Compound, Symmetry, lab value, Functional, Remark, Total magnetic moment per atom [μ_B/atom]
AlGa2InO6, No. 8, -, DFT-r2SCAN, -, 0.00
PtU, No. 63, saturation moment per atom 0.113 μB (CrB type), DFT-r2SCAN, -, 0.00
stannite CZGSe, No. 121, -, r2SCAN+rVV10, -, 0.00
Rh5Cr3, No. 38, -, DFT-r2SCAN, -, 0.22
SnTiSe3, No. 62, -, HSE06+D3, -, 0.00
AlRuCe, No. 62, -, DFT-r2SCAN, -, 0.00
ScSb3Te6, P21/m, -, r2SCAN+rVV10, -, 0.00
BaLiP, No. 194, -, r2SCAN+rVV10, -, 0.00
MnNi2Te3, No. 11, -, r2SCAN+rVV10, the magnetic order is undecided, 0.41
Pb4Ti3TeO13, R3m, -, r2SCANh, -, 0.00
In3HgZr2, No. 65, -, DFT-r2SCAN, -, 0.00
Ta6W, R-3, -, r2SCAN+rVV10, -, 0.00
GeTe2O6, No. 14, -, DFT-HSE06, -, 0.00
Mo8RhSc15O48, No. 42, -, DFT-r2SCAN, -, 0.00
NaInTe2, I4/mcm, -, r2SCAN+rVV10, -, 0.00
LuAlB2O6, No. 148, -, DFT-HSE06, -, 0.00
cubic palladium diselenide, -, -, r2SCAN+rVV10, -, 0.00
Zn2MoHf3, No. 65, -, DFT-r2SCAN, -, 0.00
InAsSe3, R3m, -, HSE06+D3, -, 0.00
CaHfN2, R-3m, -, DFT-r2SCAN, -, 0.00
Pt3U3Sb4, No. 220, -, DFT-r2SCAN, -, 0.00
Cd2Al2S5, R3m, -, r2SCAN+rVV10, -, 0.00
La2CaSb2, No. 127, -, r2SCAN+rVV10, -, 0.00
RhIn17Se27, No. 1, -, r2SCAN+rVV10, -, 0.00
Ga2Sr3O6, No. 1, -, DFT-r2SCAN, -, 0.00
V2TiO4, No. 227, -, r2SCANh, -, 0.00
Na4GaTiGe2O12P, No. 9, -, DFT-r2SCAN, -, 0.00
Sc17GaMo3O36, P1, -, r2SCANh, -, 0.00
ZnNa2GeO4, No. 7, -, DFT-HSE06, -, 0.00
wurtzstannite HgCu2GeS4, -, -, r2SCANh, -, 0.00
CoFeCe, No. 74, -, DFT-r2SCAN, -, 0.71
Ca3SrO4, No. 221, -, r2SCAN0, -, 0.00